Calculated properties

TaSiC2 (space group R3m)
functional: PBEsol
electronic DOS in a window of about ±0.4 eV centered on the Fermi energy: 0.339 states/eV per atom

GaAlAsSb (space group R3m)
functional: PBEsol
length of lattice vector a: 4.170 Å
unit-cell parameter c: 20.49 Å

4H hexagonal elemental silver, (0001) surface, 7.2 Å thick
functional: PW91
electronic DOS in a window of about ±0.2 eV centered on the Fermi energy: 0.302 states/eV per atom

D023 hafnium trialuminide
functional: r2SCAN
electronic DOS in a window of about ±0.4 eV centered on the Fermi energy: 0.257 states/eV per atom